First-principles data

[hybrid DFT (HSE06)] LaRhSi2 (space group Cmcm, No. 63): density of states within about 0.2 eV of the Fermi energy = 0.386 states/eV per atom
[hybrid DFT (HSE06)] Sc2GeSe (space group R-3m), (10-10) surface, 4.4 Å film: density of states within about 0.2 eV of the Fermi energy = 0.276 states/eV per atom
[optPBE-vdW] Ru2Pt2NiAl5 (space group P4/mmm, No. 123) (remark: doubtful): density of states within about 0.2 eV of the Fermi energy = 0.404 states/eV per atom
[DFT (r2SCAN)] Ag4Cu (space group P4/mmm, No. 123), (1 1 0) surface plane, 8.0 Å film (remark: doubtful): density of states within about 0.2 eV of the Fermi energy = 0.258 states/eV per atom
[DFT (r2SCAN)] NbPd7 (space group I4/mmm), (100) surface, 9.8 Å film: density of states within about 0.2 eV of the Fermi energy = 0.632 states/eV per atom
[WC] V2Ru2Ga (space group Cmcm, No. 63), (0 1 0) surface plane, 10.6 Å film: density of states within about 0.2 eV of the Fermi energy = 1.062 states/eV per atom
[hybrid DFT (HSE06)] CoPt5, (110) film, about 8 Å thick ({100} on the underlying cubic axes), with Ni for the outermost Co: density of states within about 0.2 eV of the Fermi energy = 0.477 states/eV per atom, spin polarization near the Fermi level = -6.82 %, maximum site-projected spin moment = 2.390 μB
[hybrid DFT (HSE06)] Ti3Rh2Pd (space group P4/mmm, No. 123), (1 1 0) surface plane, 4.1 Å film: density of states within about 0.2 eV of the Fermi energy = 0.830 states/eV per atom
[HSE03] SrMgPtGa2 (space group Imm2, No. 44), (1 0 0) surface plane, 6.5 Å film: density of states within about 0.2 eV of the Fermi energy = 0.530 states/eV per atom
[r²SCAN+rVV10] Sc3Ni2Ga (space group P4/mmm, No. 123), (1 0 1) surface plane, 12.0 Å film: density of states within about 0.2 eV of the Fermi energy = 0.586 states/eV per atom
[DFT-PBEsol] Y2RuFe3 (space group P6_3/mmc, No. 194), (10-10) surface plane, 4.4 Å film: density of states within about 0.2 eV of the Fermi energy = 1.075 states/eV per atom, spin polarization near the Fermi level = -41.18 %, maximum site-projected spin moment = 2.449 μB
[DFT (r2SCAN)] LaIrGe2, (001) film, about 9 Å thick: density of states within about 0.2 eV of the Fermi energy = 0.553 states/eV per atom
[optB88-vdW] TaNiAl2, (110)-oriented slab, about 8 Å thick (on the ordered crystal's own axes): density of states within about 0.2 eV of the Fermi energy = 0.508 states/eV per atom
[hybrid DFT (HSE06)] RuRh2Pd (space group R-3m, No. 166), (10-10) surface plane, 7.7 Å film: density of states within about 0.2 eV of the Fermi energy = 0.892 states/eV per atom
[DFT-PBEsol] Pd4NiAl5 (space group P4/mmm, No. 123), (1 1 0) surface plane, 4.2 Å film: density of states within about 0.2 eV of the Fermi energy = 0.538 states/eV per atom
[r²SCAN+D4] LaAu4AgGa2 (space group R-3m, No. 166), (11-20) surface plane, 4.4 Å film (remark: doubtful): density of states within about 0.2 eV of the Fermi energy = 0.650 states/eV per atom
[vdW-DF-C09] Ca3Ga4Si2, (110)-oriented slab, about 8 Å thick (on the ordered crystal's own axes), with Sr for the outermost Ca: density of states within about 0.2 eV of the Fermi energy = 0.527 states/eV per atom
[HSE12s] LaRhGa (space group P4/nmm, No. 129), (1 0 0) surface plane, 8.6 Å film: density of states within about 0.2 eV of the Fermi energy = 0.556 states/eV per atom
[DFT (r2SCAN)] YGeS (space group P4/nmm, No. 129): density of states within about 0.2 eV of the Fermi energy = 0.320 states/eV per atom
[DFT (LDA)] Sn2Si3C2Ge3 (space group I-4m2), (100) surface, 7.5 Å film: density of states within about 0.2 eV of the Fermi energy = 0.301 states/eV per atom
[r²SCAN+rVV10] TiNiSi-type MnCoGe, (0 1 0) surface plane, 7.4 Å film: density of states within about 0.2 eV of the Fermi energy = 0.513 states/eV per atom, spin polarization near the Fermi level = -5.17 %, maximum site-projected spin moment = 3.877 μB
[r²SCAN+D3(BJ)] La2AgGa2 (space group P4/mbm, No. 127), (1 0 0) surface plane, 14.2 Å film: density of states within about 0.2 eV of the Fermi energy = 0.958 states/eV per atom
[DFT (r2SCAN)] ZrTi3C2S2 (space group P3m1, No. 156), (11-20) surface plane, 8.1 Å film: density of states within about 0.2 eV of the Fermi energy = 0.471 states/eV per atom
[HISS] TiWB2 (space group Pmc2_1, No. 26), (0 1 0) surface plane, 13.4 Å film: density of states within about 0.2 eV of the Fermi energy = 0.247 states/eV per atom